Calculated properties

interstitial-type O defect near the boundary of non-crystalline HfO2 on non-crystalline In2O3, interface 1, depth 1.4 Å into a-In2O3, CN(In) = 2 and CN(O) = 1 for charge +2, CN(In) = 4 for charge -2; r2SCAN (remark: one site in one model; the glass itself may hold the carrier; includes a wider rearrangement of the stack; the defect moves or rebonds away from this site; not converged with the cell's size; its depth differs with its charge; the same calculation in HSE06 missed its lab check); E(+2/0) − EV, with EV of amorphous In2O3: 0.32 eV